Computed values

A surface Hf atom (bonded to 6 O, and to N of the adsorbate; 1.6 Å below the adsorbate-free surface's top heavy atom) beside the adsorbed product of the step (O)2Hf(NMe2)2* + H2O → (O)2Hf(NMe2)(OH)* + HNMe2 (earlier: Hf(NMe2)4 binds at O-H and loses NMe2 as HNMe2, then the grafted group loses NMe2 as HNMe2 to another O-H) on hydroxylated (-111) surface of monoclinic HfO<sub>2</sub> with 2.3 terminal and 2.3 bridging OH groups per nm² (coverage 0.76 per nm²) was studied in r2SCAN ΔSCF on r2SCAN+rVV10 geometries (remark: its lab check passed, but had no case like this; the product may have lower forms; less sure for a transition metal in a compound), where its hafnium 4f7/2 core-electron binding energy shift (ΔCEBE) from the same level in the substrate equals 0.08 eV, its initial-state component of the Hf 4f7/2 binding energy shift with respect to the substrate line equals 0.08 eV and its final-state term of ΔE<sub>B</sub>(Hf 4f7/2) relative to the substrate peak equals 0.00 eV.